DFT results

According to HSE06//r²SCAN+rVV10, the reaction N(surface) + 3 HCl(g) → 3 Cl(surface) + NH3(g) on originally adsorbate-free β-Si3N4(10-10) with 3.0 × 10¹⁴ N atoms/cm² each replaced by 3 Cl (1.32 nm² slab cell) (remark: not checked against measurements; a rebuilt layer, which a real surface needn't reach; this coverage is unstable against its neighbours, or a lower structure was missed) has a cumulative average reaction energy up to this coverage, starting from zero of -3.98 eV and a mean ΔE_rxn from 2.3 nm⁻² up to this coverage of -2.17 eV. At the rev-vdW-DF2//r²SCAN+rVV10 level, the reaction NH2(surface) + HF(g) → F(surface) + NH3(g) on AlN(0001) with a mixed termination of 75% Al–NH2 and 25% Al–NH3, after F replaces 3.0 × 10¹⁴ NH2 per cm² (1.00 nm² slab cell) (remark: not checked against measurements; the polar slab has an unscreened field) shows a cumulative average reaction energy up to this coverage, starting from zero of -1.57 eV and a mean ΔE_rxn from 1.0 nm⁻² up to this coverage of -1.53 eV. At the RPBE//r²SCAN+rVV10 level, the reaction HBr(g) → Br(surface) + 1/2 H2(g) on Au(100) slab, initially bare, with Br surface coverage of 0.7 atoms per square nanometre (1.34 nm² slab cell) (remark: r2SCAN+rVV10 missed its lab check) shows a cumulative average reaction energy up to this coverage, starting from zero of -0.33 eV. At the r²SCAN+rVV10 level, the reaction 1/2 H2(g) → H(surface) on H adsorbed on clean NiAl(110), coverage 13.0 nm⁻² (0.92 nm² slab cell) (remark: this method missed its lab check) shows a cumulative average reaction energy up to this coverage, starting from zero of -0.28 eV and a mean ΔE_rxn from 8.7 nm⁻² up to this coverage of -0.09 eV. At the rev-vdW-DF2//r²SCAN+rVV10 level, the reaction O(surface) + F2(g) → 2 F(surface) + 1/2 O2(g) on initially bare α-MoO3(010) with 10.8 × 10¹⁴ O atoms/cm² each replaced by 2 F (1.29 nm² slab cell) (remark: not checked against measurements; a rebuilt layer, which a real surface needn't reach; the slab may be too thin) shows a cumulative average reaction energy up to this coverage, starting from zero of -3.39 eV. According to r²SCAN+rVV10, the reaction 1/2 N2(g) → N(surface) on Ir(111) slab, initially bare, with N surface coverage of 15.7 atoms per square nanometre (0.76 nm² slab cell) (remark: this method missed its lab check; a rebuilt layer, which a real surface needn't reach) has a cumulative average reaction energy up to this coverage, starting from zero of 0.66 eV and a mean ΔE_rxn from 11.8 nm⁻² up to this coverage of 1.24 eV. At the HSE06//r²SCAN+rVV10 level, the reaction HBr(g) → HBr(surface, split or whole) on initially bare α-quartz SiO2(0001), closed by siloxane bridges, after adsorbing 7.0 HBr per nm² (1.44 nm² cell) (remark: not checked against measurements; a rebuilt layer, which a real surface needn't reach) shows a cumulative average reaction energy up to this coverage, starting from zero of -0.23 eV and a mean ΔE_rxn from 4.9 nm⁻² up to this coverage of 0.26 eV. At the RPBE//r²SCAN+rVV10 level, the reaction NH3(g) → N(surface) + 3/2 H2(g) on Al(111) slab, initially bare, with N surface coverage of 1.2 atoms per square nanometre (0.83 nm² slab cell) (remark: r2SCAN+rVV10 missed its lab check; a rebuilt layer, which a real surface needn't reach) shows a cumulative average reaction energy up to this coverage, starting from zero of 0.23 eV. At the HSE06//r²SCAN+rVV10 level, the reaction HF(g) → HF(surface, split or whole) on α-Al2O3 (0001), hydroxylated to 15.3 bridging OH per nm², with 2.9 HF adsorbed per nm² (1.37 nm² slab cell) (remark: not checked against measurements; a rebuilt layer, which a real surface needn't reach) shows a cumulative average reaction energy up to this coverage, starting from zero of -1.20 eV and a mean ΔE_rxn from 1.5 nm⁻² up to this coverage of -1.20 eV. According to rev-vdW-DF2//r²SCAN+rVV10, the reaction O(surface) + 2 HCl(g) → 2 Cl(surface) + H2O(g) on rearranged form of bare monoclinic HfO2(001), after replacing 5.7 O per nm² by 2 Cl each (1.05 nm² cell) (remark: not checked against measurements; a rebuilt layer, which a real surface needn't reach) has a cumulative average reaction energy up to this coverage, starting from zero of -1.21 eV and a mean ΔE_rxn from 2.8 nm⁻² up to this coverage of -0.70 eV. At the r²SCAN+rVV10 level, the reaction H2S(g) → S(surface) + H2(g) on initially bare RuAl(110), after adsorbing 16.0 S per nm² (1.00 nm² cell) (remark: this method missed its lab check; a rebuilt layer, which a real surface needn't reach; r2SCAN+rVV10's magnetism here may be an artefact) shows a cumulative average reaction energy up to this coverage, starting from zero of -1.27 eV. According to rev-vdW-DF2//r²SCAN+rVV10, the reaction N(g) → N(surface) on Ni(100) slab, initially bare, with N surface coverage of 12.5 atoms per square nanometre (0.96 nm² slab cell) (remark: r2SCAN+rVV10 missed its lab check; a lower structure may exist; a rebuilt layer, which a real surface needn't reach; its electronic state is in doubt; the slab may be too thin) has a cumulative average reaction energy up to this coverage, starting from zero of -5.67 eV.